Calculated properties

polar o-ZrO2 co-doped on the cation sublattice with Sc (6.25%) and Mo (3.12%), stress-free, one quasi-random Zr29Sc2MoO64 cell, single domain, axis 1 the long one and 3 along the polarization as counted from fluorite
functional: r²SCAN+rVV10
remark: not checked against measurements
second-order elastic constant C11: 341 GPa
second-order elastic constant C22: 372 GPa
second-order elastic constant C33: 364 GPa
second-order elastic constant C23: 118 GPa
second-order elastic constant C13: 95 GPa
second-order elastic constant C12: 128 GPa

polar orthorhombic (space group No. 29) ZrO2 with Si on 6.25% of cation sites, the dopants arranged to fill adjacent cation planes normal to c in turn, stress-free, Zr30Si2O64 cell, single domain, axis 1 the long one and 3 along the polarization as counted from fluorite
functional: r²SCAN+rVV10
remark: not checked against measurements
second-order elastic constant C11: 292 GPa
second-order elastic constant C22: 368 GPa
second-order elastic constant C33: 356 GPa
second-order elastic constant C23: 124 GPa
second-order elastic constant C13: 89 GPa
second-order elastic constant C12: 122 GPa

wurtzite BeO doped with 50% Zn on the cation sites, stress-free, one quasi-random Be24Zn24O48 cell, single domain
functional: DFT (LDA)
remark: not checked against measurements
second-order elastic constant C11: 281 GPa
second-order elastic constant C12: 134 GPa
second-order elastic constant C13: 120 GPa
second-order elastic constant C33: 315 GPa
second-order elastic constant C44: 70 GPa

wurtzite GaN doped with 33.3% In on the cation sites, (0001) film at -1% biaxial strain, one quasi-random Ga32In16N48 cell, single domain
functional: DFT-r2SCAN
remark: not checked against measurements
second-order elastic constant C11: 314 GPa
second-order elastic constant C12: 136 GPa
second-order elastic constant C13: 100 GPa
second-order elastic constant C33: 343 GPa
second-order elastic constant C44: 75 GPa

wurtzite AlN with Zn on 33.3% of the cation sites and Ta on 16.7% of the cation sites, stress-free, one quasi-random Al24Zn16Ta8N48 cell, single domain
functional: DFT-r2SCAN
remark: not checked against measurements; linear only in small strains
second-order elastic constant C11: 293 GPa
second-order elastic constant C12: 129 GPa
second-order elastic constant C13: 101 GPa
second-order elastic constant C33: 204 GPa
second-order elastic constant C44: 80 GPa

polar o-Hf0.5Zr0.5O2 co-doped on the cation sublattice with In (3.12%) and Ta (3.12%), stress-free, one quasi-random Hf15Zr15InTaO64 cell, single domain, axis 1 the long one and 3 along the polarization as counted from fluorite
functional: r²SCAN+rVV10
remark: not checked against measurements
second-order elastic constant C11: 383 GPa
second-order elastic constant C22: 400 GPa
second-order elastic constant C33: 387 GPa
second-order elastic constant C23: 130 GPa
second-order elastic constant C13: 112 GPa
second-order elastic constant C12: 149 GPa

wurtzite GaN doped with 8.33% Fe on the cation sites, stress-free, one quasi-random Ga44Fe4N48 cell, single domain
functional: r²SCAN+rVV10
remark: not checked against measurements
second-order elastic constant C11: 352 GPa
second-order elastic constant C12: 138 GPa
second-order elastic constant C13: 104 GPa
second-order elastic constant C33: 388 GPa
second-order elastic constant C44: 92 GPa

wurtzite GaN co-doped with Sr (4.17% of cation sites) and Si (4.17% of cation sites), stress-free, one quasi-random Ga44Sr2Si2N48 cell, single domain
functional: DFT-HSE06
remark: not checked against measurements
second-order elastic constant C11: 339 GPa
second-order elastic constant C12: 128 GPa
second-order elastic constant C13: 100 GPa
second-order elastic constant C33: 371 GPa
second-order elastic constant C44: 92 GPa

polar orthorhombic (Pca21) HfO2 with Sr on 6.25% of the cation sites and compensating vacancies on 3.12% of the O sites, with the dopants filling adjacent cation planes in turn, normal to the polar phase's c axis, stress-free, Hf30Sr2O62 cell, single domain, axis 1 the long one and 3 along the polarization as counted from fluorite
functional: DFT-PBEsol
remark: not checked against measurements
second-order elastic constant C11: 363 GPa
second-order elastic constant C22: 338 GPa
second-order elastic constant C33: 361 GPa
second-order elastic constant C23: 115 GPa
second-order elastic constant C13: 117 GPa
second-order elastic constant C12: 141 GPa

Gd–Ce co-doped polar o-phase Hf0.5Zr0.5O2 (Pca2_1) with Gd on 12.5% and Ce on 6.25% of cation sites, compensated by vacancies on 3.12% of O sites, stress-free, one quasi-random Hf13Zr13Gd4Ce2O62 cell, single domain, axis 1 the long one and 3 along the polarization as counted from fluorite
functional: DFT-HSE06
remark: not checked against measurements; the polar phase is strongly distorted; a more distorted form of the stress-free polar phase is lower
second-order elastic constant C11: 318 GPa
second-order elastic constant C22: 399 GPa
second-order elastic constant C33: 399 GPa
second-order elastic constant C23: 136 GPa
second-order elastic constant C13: 110 GPa
second-order elastic constant C12: 119 GPa

polar o-ZrO2 co-doped on the cation sublattice with Lu (3.12%) and Ta (3.12%), stress-free, one quasi-random Zr30LuTaO64 cell, single domain, axis 1 the long one and 3 along the polarization as counted from fluorite
functional: DFT-PBEsol
remark: not checked against measurements
second-order elastic constant C11: 361 GPa
second-order elastic constant C22: 373 GPa
second-order elastic constant C33: 361 GPa
second-order elastic constant C23: 125 GPa
second-order elastic constant C13: 111 GPa
second-order elastic constant C12: 144 GPa

polar o-HfO2 co-doped on the cation sublattice with In (3.12%) and Ta (3.12%), stress-free, one quasi-random Hf30InTaO64 cell, single domain, axis 1 the long one and 3 along the polarization as counted from fluorite
functional: DFT-HSE06
remark: not checked against measurements
second-order elastic constant C11: 366 GPa
second-order elastic constant C22: 419 GPa
second-order elastic constant C33: 410 GPa
second-order elastic constant C23: 133 GPa
second-order elastic constant C13: 102 GPa
second-order elastic constant C12: 140 GPa

Y–Ti co-doped polar o-phase ZrO2 (Pca2_1) with Y on 12.5% and Ti on 6.25% of cation sites, compensated by vacancies on 3.12% of O sites, stress-free, one quasi-random Zr26Y4Ti2O62 cell, single domain, axis 1 the long one and 3 along the polarization as counted from fluorite
functional: DFT-r2SCAN
remark: not checked against measurements; the polar phase is strongly distorted
second-order elastic constant C11: 333 GPa
second-order elastic constant C22: 379 GPa
second-order elastic constant C33: 378 GPa
second-order elastic constant C23: 125 GPa
second-order elastic constant C13: 102 GPa
second-order elastic constant C12: 132 GPa

O-deficient orthorhombic Pca2_1 ZrO2 with uncompensated vacancies on 3.12% of the O sites, (001) film at 0% biaxial strain, Zr32O62 cell, single domain, axis 1 the long one and 3 along the polarization as counted from fluorite
functional: DFT-PBEsol
remark: not checked against measurements
second-order elastic constant C11: 361 GPa
second-order elastic constant C22: 357 GPa
second-order elastic constant C33: 324 GPa
second-order elastic constant C23: 117 GPa
second-order elastic constant C13: 111 GPa
second-order elastic constant C12: 148 GPa

polar o-HfO2 co-doped on the cation sublattice with Al (3.12%) and Ta (3.12%), stress-free, one quasi-random Hf30AlTaO64 cell, single domain, axis 1 the long one and 3 along the polarization as counted from fluorite
functional: DFT-r2SCAN
remark: not checked against measurements
second-order elastic constant C11: 352 GPa
second-order elastic constant C22: 408 GPa
second-order elastic constant C33: 408 GPa
second-order elastic constant C23: 131 GPa
second-order elastic constant C13: 99 GPa
second-order elastic constant C12: 132 GPa

wurtzite GaN co-doped with Ca (12.5% of cation sites) and Ti (12.5% of cation sites), stress-free, one quasi-random Ga36Ca6Ti6N48 cell, single domain
functional: DFT-HSE06
remark: not checked against measurements
second-order elastic constant C11: 284 GPa
second-order elastic constant C12: 130 GPa
second-order elastic constant C13: 106 GPa
second-order elastic constant C33: 275 GPa
second-order elastic constant C44: 78 GPa

Hf0.5Zr0.5O2 (polar orthorhombic Pca2₁) doped with La on 12.5% of the cation sublattice and charge-balanced by vacancies on 3.12% of O sites, (001) film at +2% biaxial strain, one quasi-random Hf14Zr14La4O62 cell, single domain, axis 1 the long one and 3 along the polarization as counted from fluorite
functional: DFT-r2SCAN
remark: not checked against measurements; the polar phase is strongly distorted
second-order elastic constant C11: 204 GPa
second-order elastic constant C22: 314 GPa
second-order elastic constant C33: 331 GPa
second-order elastic constant C23: 109 GPa
second-order elastic constant C13: 75 GPa
second-order elastic constant C12: 64 GPa

HfO2 (polar orthorhombic Pca2₁) doped with Y on 6.25% of the cation sublattice and charge-balanced by vacancies on 1.56% of O sites, (111) film at +2% biaxial strain, one quasi-random Hf30Y2O63 cell, single domain, axis 1 the long one and 3 along the polarization as counted from fluorite
functional: r²SCAN+rVV10
remark: not checked against measurements
second-order elastic constant C11: 306 GPa
second-order elastic constant C22: 378 GPa
second-order elastic constant C33: 377 GPa
second-order elastic constant C23: 113 GPa
second-order elastic constant C13: 81 GPa
second-order elastic constant C12: 110 GPa

wurtzite AlN co-doped with Ca (8.33% of cation sites) and Hf (8.33% of cation sites), (0001) film at -1% biaxial strain, one quasi-random Al40Ca4Hf4N48 cell, single domain
functional: DFT-PBEsol
remark: not checked against measurements
second-order elastic constant C11: 321 GPa
second-order elastic constant C12: 145 GPa
second-order elastic constant C13: 118 GPa
second-order elastic constant C33: 289 GPa
second-order elastic constant C44: 88 GPa

wurtzite AlN co-doped with Be (8.33% of cation sites) and Ge (8.33% of cation sites), stress-free, one quasi-random Al40Be4Ge4N48 cell, single domain
functional: r²SCAN+rVV10
remark: not checked against measurements
second-order elastic constant C11: 403 GPa
second-order elastic constant C12: 136 GPa
second-order elastic constant C13: 104 GPa
second-order elastic constant C33: 377 GPa
second-order elastic constant C44: 121 GPa

wurtzite AlN with Gd on 4.17% of the cation sites, stress-free, one quasi-random Al46Gd2N48 cell, single domain
functional: DFT-r2SCAN
remark: not checked against measurements
second-order elastic constant C11: 379 GPa
second-order elastic constant C12: 136 GPa
second-order elastic constant C13: 109 GPa
second-order elastic constant C33: 358 GPa
second-order elastic constant C44: 113 GPa

orthorhombic Pca2₁ Hf0.75Zr0.25O2, stress-free, one quasi-random Hf24Zr8O64 cell, single domain, axis 1 the long one and 3 along the polarization as counted from fluorite
functional: DFT (LDA)
remark: not checked against measurements
second-order elastic constant C11: 426 GPa
second-order elastic constant C22: 413 GPa
second-order elastic constant C33: 396 GPa
second-order elastic constant C23: 139 GPa
second-order elastic constant C13: 134 GPa
second-order elastic constant C12: 172 GPa

wurtzite AlN doped with 16.7% Y on the cation sites, (0001) film at +1% biaxial strain, one quasi-random Al40Y8N48 cell, single domain
functional: DFT-PBEsol
remark: not checked against measurements
second-order elastic constant C11: 289 GPa
second-order elastic constant C12: 127 GPa
second-order elastic constant C13: 114 GPa
second-order elastic constant C33: 248 GPa
second-order elastic constant C44: 94 GPa

Hf0.5Zr0.5O2 (polar orthorhombic Pca2₁) doped with Ga on 12.5% of the cation sublattice and charge-balanced by vacancies on 3.12% of O sites, stress-free, one quasi-random Hf14Zr14Ga4O62 cell, single domain, axis 1 the long one and 3 along the polarization as counted from fluorite
functional: DFT-HSE06
remark: not checked against measurements; the polar phase is strongly distorted
second-order elastic constant C11: 288 GPa
second-order elastic constant C22: 369 GPa
second-order elastic constant C33: 370 GPa
second-order elastic constant C23: 124 GPa
second-order elastic constant C13: 81 GPa
second-order elastic constant C12: 112 GPa